Computed values

| Compound | Case | Functional | Remark | Initial-state zinc 1s core-electron binding energy minus its mean value in the film without defects [eV] | Initial-state zinc 1s core-electron binding energy minus that of the same atom without the defect [eV] |
|---|---|---|---|---|---|
| low-density amorphous structure of InGaZnO4 at 4.75 grams per cubic centimetre | Zn atom (bonded to 4 O; 3.75 Å from the defect) at interstitial H (charge -1; as H on metal; nearest metals Zn at 1.6 Å, In at 2.1 Å, Zn at 2.1 Å, Ga at 3.0 Å and In at 3.2 Å) | r2SCAN meta-GGA | not checked against measurements; a learned potential made the glass; usually not the lowest form at this charge; without the cell's charged background, about 0.2 eV higher per unit of positive charge; with the core hole its sign may differ | 0.07 | 0.03 |